Calculated properties

[MACE-MPA-0 (machine-learned potential)] Pd6Ge2Si in P-6: frequency of the lowest Γ-point optical mode (negative values denote imaginary frequencies) = 29.27 cm⁻¹
[PBE+D4] zinc-blende CuCl in F-43m, +2% uniaxial strain along [001], other dimensions held: frequency of the lowest Γ-point optical mode (negative values denote imaginary frequencies) = 135.3 cm⁻¹
[PET-OMAD-S (machine-learned potential)] LiCuIn2Se4 in I-4, No. 82, -3.6% biaxial strain in the (001) plane, other dimensions held: frequency of the lowest Γ-point optical mode (negative values denote imaginary frequencies) = 43.85 cm⁻¹
[MACE-MPA-0 (machine-learned potential)] LaGa2 in P6/mmm, on the lattice of LaCu2: frequency of the lowest Γ-point optical mode (negative values denote imaginary frequencies) = 60.40 cm⁻¹
[DFT (PBEsol)] Nb2SiN in P4/mmm: frequency of the lowest Γ-point optical mode (negative values denote imaginary frequencies) = -162.1 cm⁻¹
[PET-MAD-S 1.6 (machine-learned potential)] Ti2TaVSi8 in C222, No. 21: frequency of the lowest Γ-point optical mode (negative values denote imaginary frequencies) = 167.5 cm⁻¹
[CHGNet 0.3.0 (machine-learned potential)] LuPb2VO6 in P4/mmm: frequency of the lowest Γ-point optical mode (negative values denote imaginary frequencies) = -303.9 cm⁻¹
[DFT-LDA] InGaAsSb in Pmm2, No. 25: frequency of the lowest Γ-point optical mode (negative values denote imaginary frequencies) = 47.24 cm⁻¹
[MACE-MPA-0 (machine-learned potential)] AuAg7InPb in Pm, No. 6: frequency of the lowest Γ-point optical mode (negative values denote imaginary frequencies) = 18.25 cm⁻¹
[DFT (PBE)] ScInN2 in P4/mmm, No. 123: frequency of the lowest Γ-point optical mode (negative values denote imaginary frequencies) = 147.0 cm⁻¹
[PBE+D4] MgI2 in R-3m, No. 166: frequency of the lowest Γ-point optical mode (negative values denote imaginary frequencies) = 64.47 cm⁻¹
[PET-OMAD-S+D3(BJ) (machine-learned potential)] 2H-WSe2, at 6 GPa: frequency of the lowest Γ-point optical mode (negative values denote imaginary frequencies) = 40.13 cm⁻¹